Computed values

Calculations on GaAs grown in a hydrogen ambient (10^−3.5 bar, 900 °C, anion share 0) with Ge at a doping level of 10^18 cm⁻³ and given a post-growth anneal at 350 °C with our DFT code (r2SCAN) yield a log10 of the hole concentration in cm⁻³ of 18.00, a common logarithm of the compensating charge per cubic centimetre of 12.59, a log10 of the solubility limit in cm⁻³ of 20.35 and a μ − μ_sat of -1.02 eV.
Calculations on hexagonal CaSiZn (P63/mmc, no. 194) with r2SCAN yield a crystallographic density Dx of 3.51 g/cm3, an energy of cohesion of 3.27 eV/atom and a DOS at EF of 0.139 per eV per atom.
With r2SCAN+rVV10, we obtain for the (0001) surface of HgHf2TiS6 (R-3) a surface energy per unit area of 0.08 J m-2.
Calculations on HfO2: polar orthorhombic HfO2 with 1 Al added, and 1 Hf and 2 O removed, in charge state +1, structure 626bc5 with our DFT code (PBEsol) yield an energy relative to the initial configuration of -0.13 eV.
Calculations on trigonal Ge3O6Pb (P-3, no. 147) with HSE06+D3 yield an atomic volume of 14.0 Å3/atom.
Calculations on tetragonal NdTe4Tl (P4/nbm, no. 125) (face: (0 0 1)) with a learned potential, on slabs that it relaxed and DFT didn't yield a Wulff-averaged surface energy from slabs optimized by a machine learning interatomic potential without DFT relaxation of 0.43 J m-2, a percentage area of the dominant form in the equilibrium habit, from slabs optimised with a machine-learned interatomic potential and not DFT of 39 %, a flatness of the Wulff construction from slabs optimized with a machine-learned interatomic potential and not with DFT of 1.75, an elongation of the Wulff polyhedron based on surface slabs relaxed by a machine-learned force field instead of DFT of 1, a sphericity of the equilibrium crystal shape from slabs relaxed with a machine-learning potential rather than DFT of 0.89 and a Wulff area fraction of {001} from slabs relaxed with a machine-learned potential and not with DFT of 39 %.
Calculations on the tetragonal AsVZr(001) surface (I4/mmm, no. 139) with RPBE yield an E_ads(H) from RPBE of -0.09 eV.
Calculations on Si: silicon with 3 Si added, structure 8015c2 with our DFT code (PBEsol) yield an energy relative to the initial configuration of -1.69 eV.
With HSE06, we obtain for tetragonal F8HfPb (I-4m2, no. 119) a calculated electronic band gap of 4.45 eV.
With r2SCAN, we obtain for the monoclinic Li2O3Pd(131) surface (C2/m, no. 12) a surface energy per unit area of 1.30 J m-2.
Calculations on orthorhombic B4Os5Y2 (Fmmm, no. 69) with r2SCAN yield an atomic volume of 13.9 Å3/atom.
Calculations on Tm5Pd2Sb (I4/mcm) with r2SCAN (remark: 4f moments left out) yield a magnetic moment of 0.00 μB per atom.
Calculations on half-Heusler HoNiSb with r2SCAN (remark: 4f moments left out) yield a magnetic moment of 0.00 μB per atom.
Calculations on cubic Ag4Te4Ti (P-43m, no. 215) with r2SCAN+rVV10 yield an atomic volume of 28.7 Å3/atom.
Calculations on orthorhombic BeTe3Zn2 (Imm2, no. 44) with HSE06 yield a calculated electronic band gap of 2.78 eV.
With HSE06, we obtain for orthorhombic CaI3Tl (Pnma, no. 62) a calculated electronic band gap of 3.61 eV.
Calculations on orthorhombic Br5C2La4 (Immm, no. 71) with r2SCAN+rVV10 yield a surface energy for the energetically favored orientation and termination of 0.27 J m-2 and a WF of the most easily formed facet in its most stable termination of 2.45 eV.
Calculations on the H2N-Si-CH2-Si-OCH3 dimer configuration (strain ε = −1%) with PBE yield a destabilization energy from strain and crowding of 0.69 eV per dimer and an ionization energy EI of 3.40 eV.
Calculations on cubic Ba2BiPd (Fm-3m, no. 225) with r2SCAN+rVV10 yield a ΔHf of -0.73 eV/atom.
Calculations on Li2Ca2O3 (R-3m) with PBE0 yield an atomic volume of 11.4 Å3/atom.
With r2SCAN, we obtain for ReAlSi (P4/nmm) a calculated Eg^dir of 1.31 eV.
With Quantum ESPRESSO (PBE, charged gate), we obtain for CN|Si2|Br at +2% strain with 20×10¹² holes per cm² a bandgap Stark shift of -31 meV, a VG of -5.97 V and a capacitance-equivalent SiO₂ thickness of 1.73 nm.
With r2SCAN+rVV10, we obtain for orthorhombic ordered CsTe0.5S1.5 (Pnma, no. 62) a ΔHf of -0.87 eV/atom.
With Quantum ESPRESSO (PBE, equivalent core), we obtain for the HO–Si–CH2–Si–F surface dimer a right-atom Si 2p core level shift of 1.39 eV.
Calculations on the hexagonal AsK2Pd3(0001) surface (P63/mmc, no. 194) with r2SCAN yield an E_vac − EF of 2.22 eV.
With r2SCAN, we obtain for Ni3As2Se2 (P-3m1) a crystallographic density Dx of 7.01 g/cm3, a decomposition energy ΔEd (compound minus competing phases) of 9 meV atom⁻¹, an energy of cohesion of 3.86 eV/atom and a DOS at EF of 0.41 per eV per atom.
With PBE, we obtain for cubic Al2NiPd (Fm-3m, no. 225) a crystallographic density Dx of 6.78 g/cm3, a decomposition energy ΔEd (compound minus competing phases) of 57 meV atom⁻¹, an energy of cohesion of 4.56 eV/atom and a DOS at EF of 0.38 per eV per atom.
Calculations on monoclinic Ca3Mg2Sb2Te2 (C2/c, no. 15) with r2SCAN yield a magnetic moment of 0.00 μB per atom.
Calculations on Tl2Ta2O7 (Fd-3m) with r2SCAN yield a magnetic moment of 0.00 μB per atom.
Calculations on Dy3Ag4Ge4 (Immm) with r2SCAN yield a ΔHf of -0.58 eV/atom.
Calculations on orthorhombic FNbO2 (Amm2, no. 38) with r2SCAN+D4 yield an atomic volume of 15.4 Å3/atom.
With r2SCAN, we obtain for tetragonal Hf2Ir (I4/mcm, no. 140) a magnetic moment of 0.00 μB per atom.